DFT results

| formula | space group | case | theory | remark | result |
|---|---|---|---|---|---|
| CoRhAg2Te8 | C2/m, #12 | - | HSE06 | - | electronic DOS in a window of about ±0.4 eV centered on the Fermi energy 0.256 states/eV per atom; highest phonon frequency at q = 0 for the cell used in the calculation 257.8 cm^-1; mixing energy relative to RhAgTe4 and CoAgTe4 in the P2/m structure -1.701 meV atom⁻¹ |
| Zn4SSe2Te | I-42m, #121 | - | LDA | - | average electron effective mass 0.10 m_e |
| NaKS | P4/nmm, #129 | - | mBEEF | doubtful | hole effective mass mh* harmonically averaged over directions 1.932 m_e |
| NbCd3 | Pm-3m | - | PBEsol | without LO-TO splitting | highest Γ-point phonon frequency 192 cm^-1 |
| Sr3CaS2O2 | Cmmm, #65 | - | r2SCAN | - | average electron effective mass 0.43 m_e |
| Ti4SiC2Sb | P-6m2, #187 | - | PBEsol | without LO-TO splitting | highest Γ-point phonon frequency 627 cm^-1 |
| Zn3S2Se | P3m1, #156 | +3% isotropic strain within the (0001) plane | PBE0@PBE | - | computed smallest direct gap 3.333 eV |
| CuAg2Al3O6 | C2/m | - | r2SCAN | - | bulk modulus 179 GPa |